First-principles data

HSE predicts that TlSc3N2 (P63/mmc) (temperature: 300) (remark: without scattering by electrons; metallic, and in good metals electrons carry most of the heat; the lattice part leaves out scattering by electrons, so may be too high) has a lattice thermal conductivity in its best direction at 300 K by the Boltzmann equation in HSE06 of 19.86 W/(m K), a mean lattice thermal conductivity with one isotope of each element at 300 K by the Boltzmann equation in HSE06 of 16.26 W/(m K), a lattice thermal conductivity along a at 300 K by the Boltzmann equation in HSE06 of 19.86 W/(m K), a lattice thermal conductivity along b at 300 K by the Boltzmann equation in HSE06 of 19.86 W/(m K) and a lattice thermal conductivity along c at 300 K by the Boltzmann equation in HSE06 of 8.86 W/(m K).